Computed values

With harmonic transition-state theory on rev-vdW-DF2, we obtain for the transfer of N(CH3)2 from adsorbed Al(N(CH3)2)(Me-amd) onto the Al/Sc-terminated Al3Sc(111) surface to leave adsorbed Al(Me-amd) (Me-amd: N,N'-dimethylacetamidinate) (remark: this method missed its lab check on barriers) a 200 °C forward rate constant, log10(k/s⁻¹) of 0.8, a 300 °C forward rate constant, log10(k/s⁻¹) of 2.9, a 400 °C forward rate constant, log10(k/s⁻¹) of 4.4 and a log10 of the backward rate constant in site⁻¹ s⁻¹ at 300 °C and unit coverages of 9.5.
Calculations on the reaction CH3C(CH)N* → CH2C(CH)N* + H* on Si-terminated hexagonal MoSi2(10-11) with harmonic transition-state theory on optB88-vdW//rev-vdW-DF2 (remark: the same calculation in rev-vdW-DF2 missed its lab check on barriers) yield a 200 °C forward rate constant, log10(k/s⁻¹) of 3.6, a 300 °C forward rate constant, log10(k/s⁻¹) of 5.2, a 400 °C forward rate constant, log10(k/s⁻¹) of 6.3 and a log10 of the backward rate constant in site⁻¹ s⁻¹ at 300 °C and unit coverages of 6.8.
With harmonic transition-state theory on optB88-vdW//rev-vdW-DF2, we obtain for cyclo[C(CH3)CH2CH2CH2CHCH]* + * → cyclo[C(CH3)CH2CH2CHCHCH]* + H* over Mo(110) (remark: the same calculation in rev-vdW-DF2 missed its lab check on barriers) a 200 °C forward rate constant, log10(k/s⁻¹) of 11.0, a 300 °C forward rate constant, log10(k/s⁻¹) of 11.4, a 400 °C forward rate constant, log10(k/s⁻¹) of 11.7 and a log10 of the backward rate constant in site⁻¹ s⁻¹ at 300 °C and unit coverages of 5.4.
Calculations on the elementary step AlFI* → AlI* + F* at the Al/Rh-terminated (110) surface of RhAl with harmonic transition-state theory on RPBE//rev-vdW-DF2 (remark: a pose with a barely broken bond is lower) yield a 200 °C forward rate constant, log10(k/s⁻¹) of 4.0, a 300 °C forward rate constant, log10(k/s⁻¹) of 5.5 and a 400 °C forward rate constant, log10(k/s⁻¹) of 6.5.
With harmonic transition-state theory on rev-vdW-DF2, we obtain for the reaction Al(C2H5)2Cl* → Al(C2H5)2* + Cl* on Al-terminated Al3Ti(110) (remark: this method missed its lab check on barriers; only an estimate, as no saddle converged) a 200 °C forward rate constant, log10(k/s⁻¹) of 12.4, a 300 °C forward rate constant, log10(k/s⁻¹) of 12.4, a 400 °C forward rate constant, log10(k/s⁻¹) of 12.4, a log10 of the backward rate constant in site⁻¹ s⁻¹ at 300 °C and unit coverages of 12.2 and a log10 of the reaction probability per gas-surface collision at 300 °C of 0.0.
With harmonic transition-state theory on RPBE//rev-vdW-DF2, we obtain for the elementary step CH3C(CH2)O* + * → CH2C(CH2)O* + H* on Ru(10-15) a 200 °C forward rate constant, log10(k/s⁻¹) of 6.9, a 300 °C forward rate constant, log10(k/s⁻¹) of 7.8, a 400 °C forward rate constant, log10(k/s⁻¹) of 8.5 and a log10 of the backward rate constant in site⁻¹ s⁻¹ at 300 °C and unit coverages of 7.1.
Calculations on H–N bond scission of NH* to H* + N* over the Al/Ni termination of NiAl(110) with harmonic transition-state theory on optB88-vdW//rev-vdW-DF2 (remark: the same calculation in rev-vdW-DF2 missed its lab check on barriers) yield a 200 °C forward rate constant, log10(k/s⁻¹) of -4.4, a 300 °C forward rate constant, log10(k/s⁻¹) of -1.2, a 400 °C forward rate constant, log10(k/s⁻¹) of 1.0 and a log10 of the backward rate constant in site⁻¹ s⁻¹ at 300 °C and unit coverages of 1.7.
Calculations on the reaction Al(CH3)ClI* → Al(CH3)I* + Cl* on Al-terminated γ-TiAl(110) with harmonic transition-state theory on RPBE//rev-vdW-DF2 yield a 200 °C forward rate constant, log10(k/s⁻¹) of 10.7, a 300 °C forward rate constant, log10(k/s⁻¹) of 11.0, a 400 °C forward rate constant, log10(k/s⁻¹) of 11.3, a log10 of the backward rate constant in site⁻¹ s⁻¹ at 300 °C and unit coverages of 11.7 and a log10 of the reaction probability per gas-surface collision at 300 °C of 0.0.
With harmonic transition-state theory on RPBE//rev-vdW-DF2, we obtain for the elementary step CCOH* + * → CCO* + H* on Rh(211) a 200 °C forward rate constant, log10(k/s⁻¹) of 2.1, a 300 °C forward rate constant, log10(k/s⁻¹) of 4.1, a 400 °C forward rate constant, log10(k/s⁻¹) of 5.5 and a log10 of the backward rate constant in site⁻¹ s⁻¹ at 300 °C and unit coverages of 0.8.
Calculations on loss of one H atom from adsorbed N(CH3)2 to the surface, forming CH3NCH2* and H*, on Si-terminated TaSi2(10-12) with harmonic transition-state theory on rev-vdW-DF2 (remark: this method missed its lab check on barriers) yield a 200 °C forward rate constant, log10(k/s⁻¹) of -0.4, a 300 °C forward rate constant, log10(k/s⁻¹) of 2.1, a 400 °C forward rate constant, log10(k/s⁻¹) of 3.9 and a log10 of the backward rate constant in site⁻¹ s⁻¹ at 300 °C and unit coverages of 3.1.
With harmonic transition-state theory on r²SCAN+rVV10//rev-vdW-DF2, we obtain for the surface reaction COH(ads) → OH(ads) + C(ads) on Mo/N-terminated β-Mo2N(001) (remark: the same calculation in rev-vdW-DF2 missed its lab check on barriers) a 200 °C forward rate constant, log10(k/s⁻¹) of 12.3, a 300 °C forward rate constant, log10(k/s⁻¹) of 12.4, a 400 °C forward rate constant, log10(k/s⁻¹) of 12.5 and a log10 of the backward rate constant in site⁻¹ s⁻¹ at 300 °C and unit coverages of -0.9.
With harmonic transition-state theory on RPBE//rev-vdW-DF2, we obtain for the elementary step Al(C2H5)2F* → Al(C2H5)2* + F* at the Al/Co-terminated (110) surface of CoAl (remark: further bonds break past the saddle) a 200 °C forward rate constant, log10(k/s⁻¹) of 6.7, a 300 °C forward rate constant, log10(k/s⁻¹) of 7.9, a 400 °C forward rate constant, log10(k/s⁻¹) of 8.7, a log10 of the backward rate constant in site⁻¹ s⁻¹ at 300 °C and unit coverages of 12.3 and a log10 of the reaction probability per gas-surface collision at 300 °C of -6.9.